According to r2SCAN, on the structure from HSE06, NaLiB₂C₂N₂H₆ in P3̄m1 has an electronic permittivity in r2SCAN of 2.42.

When NaF (NaCl structure, Fm-3m) is measured, the electronic permittivity is 1.74 (square of refractive index). At the r2SCAN, on the structure from r2SCAN+rVV10 level, sodium fluoride (NaF) in Cmme shows an electronic permittivity in r2SCAN of 1.71.

At the r2SCAN, on the structure from r2SCAN+rVV10 level, NaSnTeI in Pmm2 shows an electronic permittivity in r2SCAN of 16.04.

At the r2SCAN, on the structure from HSE06 level, barium platinum selenide (BaPtSe) in Cmcm shows an electronic permittivity in r2SCAN of 8.95.